First-principles data

Boltzmann equation in r2SCAN, with As's mass set to 31 predicts that chalcopyrite MgSiAs2 (space group I-42d) (temperature: 300, mass of: As, mass: 31.0) has a relative coherence contribution to the lattice thermal conductivity at 300 K (BTE, r2SCAN, one element's mass changed) of 0.99 %, a four-phonon scattering fraction for heat-carrying modes at 300 K from the Boltzmann transport equation with r2SCAN and an altered atomic mass for one element of 7.6 %, a mean free path Λ_50 at which the normalized cumulative κ_lat reaches 0.5 (r²SCAN BTE, one element's mass modified, T = 300 K) of 192.9 nm, a κ_L along a at 300 K (BTE, r2SCAN, one element's mass modified) of 22.09 W/(m·K), a κ_L along b at 300 K (r2SCAN, phonon BTE, modified mass for one element) of 22.09 W/(m·K) and a r²SCAN Boltzmann transport lattice thermal conductivity κ_lat along c at 300 K with an artificial mass for one element of 22.17 W/(m·K).
Boltzmann equation in r2SCAN+rVV10, with Li's mass set to 63.5 gives wurtz-stannite Li₂CdSnS₄ (temperature: 300, mass of: Li, mass: 63.5) a relative coherence contribution to the lattice thermal conductivity at 300 K (BTE, r2SCAN, one element's mass changed) of 2.65 %, a four-phonon scattering fraction for heat-carrying modes at 300 K from the Boltzmann transport equation with r2SCAN and an altered atomic mass for one element of 14.4 %, a mean free path Λ_50 at which the normalized cumulative κ_lat reaches 0.5 (r²SCAN BTE, one element's mass modified, T = 300 K) of 102.5 nm, a κ_L along a at 300 K (BTE, r2SCAN, one element's mass modified) of 5.87 W/(m·K), a κ_L along b at 300 K (r2SCAN, phonon BTE, modified mass for one element) of 3.37 W/(m·K) and a r²SCAN Boltzmann transport lattice thermal conductivity κ_lat along c at 300 K with an artificial mass for one element of 5.29 W/(m·K).
Boltzmann equation in r2SCAN, with B's mass set to 88.9 gives cristobalite-type BAsO4 (space group I-4) (temperature: 300, mass of: B, mass: 88.9) a relative coherence contribution to the lattice thermal conductivity at 300 K (BTE, r2SCAN, one element's mass changed) of 0.28 %, a four-phonon scattering fraction for heat-carrying modes at 300 K from the Boltzmann transport equation with r2SCAN and an altered atomic mass for one element of 9.4 %, a mean free path Λ_50 at which the normalized cumulative κ_lat reaches 0.5 (r²SCAN BTE, one element's mass modified, T = 300 K) of 72.7 nm, a κ_L along a at 300 K (BTE, r2SCAN, one element's mass modified) of 36.04 W/(m·K), a κ_L along b at 300 K (r2SCAN, phonon BTE, modified mass for one element) of 36.04 W/(m·K) and a r²SCAN Boltzmann transport lattice thermal conductivity κ_lat along c at 300 K with an artificial mass for one element of 30.71 W/(m·K).
Boltzmann equation in r2SCAN+rVV10, with Cd's mass set to 64.4 gives CdZnSn₂As₄ (space group I-4) (temperature: 300, mass of: Cd, mass: 64.4) a relative coherence contribution to the lattice thermal conductivity at 300 K (BTE, r2SCAN, one element's mass changed) of 1.11 %, a four-phonon scattering fraction for heat-carrying modes at 300 K from the Boltzmann transport equation with r2SCAN and an altered atomic mass for one element of 15.5 %, a mean free path Λ_50 at which the normalized cumulative κ_lat reaches 0.5 (r²SCAN BTE, one element's mass modified, T = 300 K) of 230.6 nm, a κ_L along a at 300 K (BTE, r2SCAN, one element's mass modified) of 12.53 W/(m·K), a κ_L along b at 300 K (r2SCAN, phonon BTE, modified mass for one element) of 12.53 W/(m·K) and a r²SCAN Boltzmann transport lattice thermal conductivity κ_lat along c at 300 K with an artificial mass for one element of 12.94 W/(m·K).
Boltzmann equation in r2SCAN, with O's mass set to 64 predicts that AgAuO₂ (space group P2₁/c) (temperature: 300, mass of: O, mass: 64.0) has a relative coherence contribution to the lattice thermal conductivity at 300 K (BTE, r2SCAN, one element's mass changed) of 3.46 %, a four-phonon scattering fraction for heat-carrying modes at 300 K from the Boltzmann transport equation with r2SCAN and an altered atomic mass for one element of 19.1 %, a mean free path Λ_50 at which the normalized cumulative κ_lat reaches 0.5 (r²SCAN BTE, one element's mass modified, T = 300 K) of 10.4 nm, a κ_L along a at 300 K (BTE, r2SCAN, one element's mass modified) of 4.72 W/(m·K), a κ_L along b at 300 K (r2SCAN, phonon BTE, modified mass for one element) of 3.91 W/(m·K) and a r²SCAN Boltzmann transport lattice thermal conductivity κ_lat along c at 300 K with an artificial mass for one element of 5.60 W/(m·K).
Boltzmann equation in r2SCAN, with Ba's mass set to 40 gives barium digermanate (space group Cmce) (temperature: 300, mass of: Ba, mass: 40.0) a relative coherence contribution to the lattice thermal conductivity at 300 K (BTE, r2SCAN, one element's mass changed) of 6.88 %, a four-phonon scattering fraction for heat-carrying modes at 300 K from the Boltzmann transport equation with r2SCAN and an altered atomic mass for one element of 4.5 %, a mean free path Λ_50 at which the normalized cumulative κ_lat reaches 0.5 (r²SCAN BTE, one element's mass modified, T = 300 K) of 25.3 nm, a κ_L along a at 300 K (BTE, r2SCAN, one element's mass modified) of 7.65 W/(m·K), a κ_L along b at 300 K (r2SCAN, phonon BTE, modified mass for one element) of 6.79 W/(m·K) and a r²SCAN Boltzmann transport lattice thermal conductivity κ_lat along c at 300 K with an artificial mass for one element of 2.73 W/(m·K).
Boltzmann equation in r2SCAN, with Sr's mass set to 10 gives SrSiTeO₆ (space group P312) (temperature: 300, mass of: Sr, mass: 10.0) a relative coherence contribution to the lattice thermal conductivity at 300 K (BTE, r2SCAN, one element's mass changed) of 1.38 %, a four-phonon scattering fraction for heat-carrying modes at 300 K from the Boltzmann transport equation with r2SCAN and an altered atomic mass for one element of 2.2 %, a mean free path Λ_50 at which the normalized cumulative κ_lat reaches 0.5 (r²SCAN BTE, one element's mass modified, T = 300 K) of 58.7 nm, a κ_L along a at 300 K (BTE, r2SCAN, one element's mass modified) of 21.98 W/(m·K), a κ_L along b at 300 K (r2SCAN, phonon BTE, modified mass for one element) of 21.98 W/(m·K) and a r²SCAN Boltzmann transport lattice thermal conductivity κ_lat along c at 300 K with an artificial mass for one element of 7.19 W/(m·K).
Boltzmann equation in r2SCAN, with Ba's mass set to 16 gives Ba6ThO8 (space group Fm-3m) (temperature: 300, mass of: Ba, mass: 16.0) a relative coherence contribution to the lattice thermal conductivity at 300 K (BTE, r2SCAN, one element's mass changed) of 22.28 %, a four-phonon scattering fraction for heat-carrying modes at 300 K from the Boltzmann transport equation with r2SCAN and an altered atomic mass for one element of 12.1 %, a mean free path Λ_50 at which the normalized cumulative κ_lat reaches 0.5 (r²SCAN BTE, one element's mass modified, T = 300 K) of 21.7 nm, a κ_L along a at 300 K (BTE, r2SCAN, one element's mass modified) of 2.53 W/(m·K), a κ_L along b at 300 K (r2SCAN, phonon BTE, modified mass for one element) of 2.53 W/(m·K) and a r²SCAN Boltzmann transport lattice thermal conductivity κ_lat along c at 300 K with an artificial mass for one element of 2.53 W/(m·K).
Boltzmann equation in r2SCAN, with Mg's mass set to 63.5 gives Mg₃Ga₂S₆ (space group R3) (temperature: 300, mass of: Mg, mass: 63.5) a relative coherence contribution to the lattice thermal conductivity at 300 K (BTE, r2SCAN, one element's mass changed) of 2.08 %, a four-phonon scattering fraction for heat-carrying modes at 300 K from the Boltzmann transport equation with r2SCAN and an altered atomic mass for one element of 9.7 %, a mean free path Λ_50 at which the normalized cumulative κ_lat reaches 0.5 (r²SCAN BTE, one element's mass modified, T = 300 K) of 115.4 nm, a κ_L along a at 300 K (BTE, r2SCAN, one element's mass modified) of 6.14 W/(m·K), a κ_L along b at 300 K (r2SCAN, phonon BTE, modified mass for one element) of 6.14 W/(m·K) and a r²SCAN Boltzmann transport lattice thermal conductivity κ_lat along c at 300 K with an artificial mass for one element of 6.11 W/(m·K).
Boltzmann equation in r2SCAN, with Se's mass set to 127.6 gives Cu2ZnSiSe4 (space group I-42m) (temperature: 300, mass of: Se, mass: 127.6) a relative coherence contribution to the lattice thermal conductivity at 300 K (BTE, r2SCAN, one element's mass changed) of 2.00 %, a four-phonon scattering fraction for heat-carrying modes at 300 K from the Boltzmann transport equation with r2SCAN and an altered atomic mass for one element of 17.0 %, a mean free path Λ_50 at which the normalized cumulative κ_lat reaches 0.5 (r²SCAN BTE, one element's mass modified, T = 300 K) of 96.6 nm, a κ_L along a at 300 K (BTE, r2SCAN, one element's mass modified) of 6.53 W/(m·K), a κ_L along b at 300 K (r2SCAN, phonon BTE, modified mass for one element) of 6.53 W/(m·K) and a r²SCAN Boltzmann transport lattice thermal conductivity κ_lat along c at 300 K with an artificial mass for one element of 5.60 W/(m·K).
Boltzmann equation in r2SCAN, with Ta's mass set to 50.9 predicts that sulvanite-type Cu3TaS4 (space group P-43m) (temperature: 300, mass of: Ta, mass: 50.9) has a relative coherence contribution to the lattice thermal conductivity at 300 K (BTE, r2SCAN, one element's mass changed) of 2.98 %, a four-phonon scattering fraction for heat-carrying modes at 300 K from the Boltzmann transport equation with r2SCAN and an altered atomic mass for one element of 9.6 %, a mean free path Λ_50 at which the normalized cumulative κ_lat reaches 0.5 (r²SCAN BTE, one element's mass modified, T = 300 K) of 53.4 nm, a κ_L along a at 300 K (BTE, r2SCAN, one element's mass modified) of 3.91 W/(m·K), a κ_L along b at 300 K (r2SCAN, phonon BTE, modified mass for one element) of 3.91 W/(m·K) and a r²SCAN Boltzmann transport lattice thermal conductivity κ_lat along c at 300 K with an artificial mass for one element of 3.91 W/(m·K).
Boltzmann equation in r2SCAN, with Mg's mass set to 112.4 predicts that MgGa2Te4 (space group I-4) (temperature: 300, grain: 20, mass of: Mg, mass: 112.4) has a relative coherence contribution to the lattice thermal conductivity at 300 K (BTE, r2SCAN, one element's mass changed) of 1.17 %, a four-phonon scattering fraction for heat-carrying modes at 300 K from the Boltzmann transport equation with r2SCAN and an altered atomic mass for one element of 8.5 %, a mean free path Λ_50 at which the normalized cumulative κ_lat reaches 0.5 (r²SCAN BTE, one element's mass modified, T = 300 K) of 84.5 nm, a κ_L along a at 300 K (BTE, r2SCAN, one element's mass modified) of 3.28 W/(m·K), a κ_L along b at 300 K (r2SCAN, phonon BTE, modified mass for one element) of 3.28 W/(m·K) and a r²SCAN Boltzmann transport lattice thermal conductivity κ_lat along c at 300 K with an artificial mass for one element of 4.16 W/(m·K).
Boltzmann equation in r2SCAN+rVV10, with Li's mass set to 63.5 predicts that LiCuIn₂Te₄ (space group I-4) (temperature: 300, mass of: Li, mass: 63.5) has a relative coherence contribution to the lattice thermal conductivity at 300 K (BTE, r2SCAN, one element's mass changed) of 1.65 %, a four-phonon scattering fraction for heat-carrying modes at 300 K from the Boltzmann transport equation with r2SCAN and an altered atomic mass for one element of 18.4 %, a mean free path Λ_50 at which the normalized cumulative κ_lat reaches 0.5 (r²SCAN BTE, one element's mass modified, T = 300 K) of 103.4 nm, a κ_L along a at 300 K (BTE, r2SCAN, one element's mass modified) of 4.16 W/(m·K), a κ_L along b at 300 K (r2SCAN, phonon BTE, modified mass for one element) of 4.16 W/(m·K) and a r²SCAN Boltzmann transport lattice thermal conductivity κ_lat along c at 300 K with an artificial mass for one element of 4.27 W/(m·K).
Boltzmann equation in r2SCAN, with Hg's mass set to 66.6 gives CuHg2GaS4 (space group I-42m) (temperature: 300, mass of: Hg, mass: 66.6) a relative coherence contribution to the lattice thermal conductivity at 300 K (BTE, r2SCAN, one element's mass changed) of 13.31 %, a four-phonon scattering fraction for heat-carrying modes at 300 K from the Boltzmann transport equation with r2SCAN and an altered atomic mass for one element of 42.0 %, a mean free path Λ_50 at which the normalized cumulative κ_lat reaches 0.5 (r²SCAN BTE, one element's mass modified, T = 300 K) of 19.0 nm, a κ_L along a at 300 K (BTE, r2SCAN, one element's mass modified) of 1.60 W/(m·K), a κ_L along b at 300 K (r2SCAN, phonon BTE, modified mass for one element) of 1.60 W/(m·K) and a r²SCAN Boltzmann transport lattice thermal conductivity κ_lat along c at 300 K with an artificial mass for one element of 1.17 W/(m·K).
Boltzmann equation in r2SCAN+rVV10, with Be's mass set to 24.3 gives Be4Te3Se (space group P-4m2) (temperature: 300, grain: 20, mass of: Be, mass: 24.3) a relative coherence contribution to the lattice thermal conductivity at 300 K (BTE, r2SCAN, one element's mass changed) of 0.25 %, a four-phonon scattering fraction for heat-carrying modes at 300 K from the Boltzmann transport equation with r2SCAN and an altered atomic mass for one element of 9.6 %, a mean free path Λ_50 at which the normalized cumulative κ_lat reaches 0.5 (r²SCAN BTE, one element's mass modified, T = 300 K) of 132.2 nm, a κ_L along a at 300 K (BTE, r2SCAN, one element's mass modified) of 40.65 W/(m·K), a κ_L along b at 300 K (r2SCAN, phonon BTE, modified mass for one element) of 40.65 W/(m·K) and a r²SCAN Boltzmann transport lattice thermal conductivity κ_lat along c at 300 K with an artificial mass for one element of 29.05 W/(m·K).
Boltzmann equation in r2SCAN, with Zn's mass set to 28.1 gives ZnSc₂O₄ (space group Fd-3m) (temperature: 300, grain: 20, mass of: Zn, mass: 28.1) a relative coherence contribution to the lattice thermal conductivity at 300 K (BTE, r2SCAN, one element's mass changed) of 3.47 %, a four-phonon scattering fraction for heat-carrying modes at 300 K from the Boltzmann transport equation with r2SCAN and an altered atomic mass for one element of 4.5 %, a mean free path Λ_50 at which the normalized cumulative κ_lat reaches 0.5 (r²SCAN BTE, one element's mass modified, T = 300 K) of 92.5 nm, a κ_L along a at 300 K (BTE, r2SCAN, one element's mass modified) of 17.37 W/(m·K), a κ_L along b at 300 K (r2SCAN, phonon BTE, modified mass for one element) of 17.37 W/(m·K) and a r²SCAN Boltzmann transport lattice thermal conductivity κ_lat along c at 300 K with an artificial mass for one element of 17.37 W/(m·K).